{"formula": "KNaMn2Fe2As4", "sg": "Cmm2", "xc": "PBEsol", "net magnetic moment μ [μ_B/atom]": 0.6}
{"formula": "trigonal lithium niobate", "case": "neutral vacant lithium site (VLi), 40-atom cell", "xc": "r2SCAN", "cell spin magnetic moment [μB]": 1, "largest single-site spin moment (m_max) [μB]": 0.125}
{"formula": "EuGeN2 (11-20)", "sg": "P3m1", "case": "3.5 Å film", "xc": "PBEsol", "⟨d_NN⟩ [angstrom]": 1.911, "film thickness t from the outermost nuclear positions [angstrom]": 1.966, "shortest nearest-neighbor distance [angstrom]": 1.765}
{"formula": "Zr3NbC4", "sg": "R-3m", "case": "(11-20) surface, 8.2 Å film", "xc": "r2SCAN", "N(E) within ~0.2 eV of E_F [states/eV per atom]": 0.277}
{"formula": "Sc3GaBAl3N8", "sg": "Pm", "xc": "PBEsol", "formation energy from the elements [eV/atom]": -1.3}
{"formula": "indium antimonide (InSb)", "case": "(110) surface plane, 11.7 Å film", "xc": "PBE", "ionization potential [eV]": 4.5, "lab value": "ionisation energy = 4.84 eV (single crystal, (110) face, 1x1 surface)"}
{"formula": "corundum-type indium(III) oxide", "sg": "R-3c", "xc": "GW (G₀W₀@PBE)", "calculated electronic band gap [eV]": 2.0, "lab value": "optical gap = 3.7 eV (corundum (α))"}
{"formula": "Cd2ZnSeSTe", "sg": "Pmm2", "case": "nitrogen replacing sulfur (NS) (next to 2 Cd and 2 Zn), 1 in 4", "xc": "PBE", "remark": "doubtful", "cell spin magnetic moment [μB]": 0.257, "largest single-site spin moment (m_max) [μB]": 0.063}
{"formula": "Na2TaNbO6", "sg": "P4mm", "xc": "PBE", "remark": "doubtful", "electron band mass [m₀]": 0.43}
{"formula": "ordered Hf0.25Ti0.75O2", "sg": "C222", "case": "vanadium replacing titanium (site 1 of 2), 1 in 9", "xc": "r2SCAN", "cell spin magnetic moment [μB]": 1, "largest single-site spin moment (m_max) [μB]": 0.776}
{"formula": "Ti2TaNbCo12", "sg": "I4/mmm", "xc": "r2SCAN", "N(E) within ~0.4 eV of E_F [states/eV per atom]": 0.938}
{"formula": "Mg2CdZnO4", "sg": "R-3m", "case": "(11-20) surface, 6.1 Å film", "xc": "SevenNet-0 (machine-learned potential)", "surface energy per unit area [J m-2]": 1.5}
{"formula": "zinc-blende SiGe", "sg": "F-43m", "xc": "PW91", "cell volume per atom [Å³/atom]": 22}
{"formula": "KAlGeO4", "sg": "P63", "xc": "PBE", "orientationally averaged electronic relative permittivity ε_r,∞": 2.605, "orientationally averaged refractive index in the long-wavelength limit": 1.614, "birefringence (n_e − n_o)": -0.014}
{"formula": "TiNbCN", "sg": "R3m", "case": "(11-20) surface, 9.2 Å film", "xc": "PBE", "WF [eV]": 3.6}
{"formula": "TiVO4", "sg": "Cmmm", "xc": "PBE", "cell volume per atom [Å³/atom]": 10}